Calculated properties

At the DFT (PBEsol) level, Pt3Ni2Cd (P4/mmm, #123) shows a bulk elastic modulus of 219 GPa.

At the DFT (PBEsol) level, IrGa (Pnma) shows a bulk elastic modulus of 216 GPa.

According to GAM, ordered Hf0.25Zr0.75O2 (P2/m, #10) has a bulk elastic modulus of 191 GPa.

At the SevenNet-l3i5 (machine-learned potential) level, Pb2ZnS3 (C2/m, #12) shows a bulk elastic modulus of 34 GPa.

At the DFT (PBEsol) level, Y2Co2Te (P-6m2, #187) shows a bulk elastic modulus of 95 GPa.

At the DFT (PBEsol) level, K4InI5 (I4/m) shows a bulk elastic modulus of 13 GPa.

At the DFT (PBEsol) level, Ta2WCN2 (Amm2, #38) shows a bulk elastic modulus of 376 GPa.

According to DFT (PBEsol), TlMgRhI6 (P312, #149) has a bulk elastic modulus of 18 GPa.

According to SOGGA, Ag2CdSiSe3Te (Cm, #8) has a bulk elastic modulus of 50 GPa.

At the DFT (PBEsol) level, CaZrIr (P4/nmm, #129) shows a bulk elastic modulus of 75 GPa.

According to DFT (PBEsol), ordered Hg0.4Zn0.6S0.2Te0.8 (R3m, #160) has a bulk elastic modulus of 48 GPa.

According to DFT (PBEsol), LaAg3In2 (Cmmm, #65) has a bulk elastic modulus of 83 GPa.

According to DFT (PBEsol), TiCu2Al (P6_3/mmc, #194) has a bulk elastic modulus of 144 GPa.

At the MACE-MPA-0 (machine-learned potential) level, HfTi3P2 (I4mm) shows a bulk elastic modulus of 149 GPa.

According to DFT (PBEsol), TiOs2Ge (Fm-3m, #225) has a bulk elastic modulus of 278 GPa.

At the HSE06 hybrid DFT level, V2NbFe (Fm-3m, #225) shows a bulk elastic modulus of 216 GPa.

At the HSE06 hybrid DFT level, LaIr2Ga2 (I4/mmm) shows a bulk elastic modulus of 126 GPa.

According to PBE0, Fr2PIBr4 (I4mm, #107) has a bulk elastic modulus of 8 GPa.

According to HSE06 hybrid DFT, InSnBi (F-43m, #216) has a bulk elastic modulus of 37 GPa.

At the SevenNet-l3i5 (machine-learned potential) level, BaMoBiO6 (P312, #149) shows a bulk elastic modulus of 66 GPa.

At the DFT (PBEsol) level, GdCuMnGe2 (I-4m2, #119) shows a bulk elastic modulus of 106 GPa.

According to DFT (PBEsol), Pd5Ni (P4/mmm) has a bulk elastic modulus of 204 GPa.

At the PET-OMAD-S (machine-learned potential) level, Ca3BiBrCl2 (P4/mmm, #123) shows a bulk elastic modulus of 33 GPa.

At the DFT (PBEsol) level, Ca2BN2H (R-3m, #166) shows a bulk elastic modulus of 50 GPa.

At the DFT (PBEsol) level, LaYCu2 (P4/mmm, #123) shows a bulk elastic modulus of 68 GPa.

According to DFT (PBEsol), Ti2Nb4N3 (Cm, #8) has a bulk elastic modulus of 257 GPa.

At the PET-OMAD-S (machine-learned potential) level, HfVB2 (Amm2, #38) shows a bulk elastic modulus of 208 GPa.

According to AM05, KMg4Sb3 (P4/mmm, #123) has a bulk elastic modulus of 23 GPa.

According to PET-OMat-S (machine-learned potential), CoIn2 (I4/mcm, #140) has a bulk elastic modulus of 70 GPa.

At the DFT (PBEsol) level, AgIn3As2Se2 (P-4m2) shows a bulk elastic modulus of 55 GPa.

At the DFT (PBEsol) level, SrTlClBr2 (P2_1/m, #11) shows a bulk elastic modulus of 18 GPa.

At the PET-MAD-S 1.6 (machine-learned potential) level, Sc4AsP2Bi (P2/m, #10) shows a bulk elastic modulus of 83 GPa.